With DFT-r2SCAN, we obtain for ordered Si1.5Ge0.5C (space group I-4m2, No. 119) ((100) plane strained biaxially by -3%) a c lattice constant of 14.24 Å, a ρ of 3.922 g cm⁻³, a nearest-neighbor distance averaged over all atoms of 1.965 Å, a minimum first-shell coordination distance d_min of Ge of 2.259 Å, a maximum first-shell Ge–neighbour separation r_max of 2.275 Å and an out-of-plane strain ε⊥ for the (100) orientation of 2.793 %.
Calculations on Ca2AuCu (space group Amm2) with DFT-HSE06 yield a calculated band gap Eg of 0.0 eV.
Calculations on YAlO3 (space group R-3, No. 148) with DFT-r2SCAN yield a ρ of 4.834 g cm⁻³, a nearest-neighbor distance averaged over all atoms of 1.965 Å, a cell parameter a of 5.205 Å, a c lattice constant of 14.40 Å and an average Y-site bond length (6 nearest neighbors) of 2.284 Å. Experiment gives YAlO3 (perovskite, Pnma) a density of 5.37 g/cm³ (single crystal).
Calculations on Lu3ScS4F4 (space group I4mm, No. 107) with DFT-PBEsol yield a me* of 0.41 m0.